Calculated properties

Al3GaTe2SeS (space group P3m1) / DFT (LDA) (remark: doubtful: it includes the strain energy of another functional's geometry) / mixing energy relative to Ga$_{4}$Te$_{2}$SeS and Al$_{4}$Te$_{2}$SeS in the P3m1 structure: -22.92 meV per atom
Al2Ga2Te2SeS (space group P3m1) / r2SCAN+rVV10 (remark: doubtful: it includes the strain energy of another functional's geometry) / mixing energy relative to Ga$_{4}$Te$_{2}$SeS and Al$_{4}$Te$_{2}$SeS in the P3m1 structure: 32.98 meV per atom